Simulation summary

Calculations on CeAm₂O₆ (space group P3̄m1, No. 164) with r2SCAN yield a net moment of 1.1 μB per atom.
With r2SCAN, we obtain for Pt₉InSn₂ (space group P4/mmm, No. 123) an energy of formation of -0.4 eV per atom.
Calculations on Cs₄LiNp₃O₁₂ (space group Immm, No. 71) with r2SCAN yield a volume of 17 Å³ per atom.
Calculations on CeAuGe (space group P6₃/mmc, No. 194) with r2SCAN yield a mean Bader basin volume (Ce) of 21.3 Å³, a mean Bader basin volume (Au) of 25.9 Å³ and a mean Bader basin volume (Ge) of 22.8 Å³.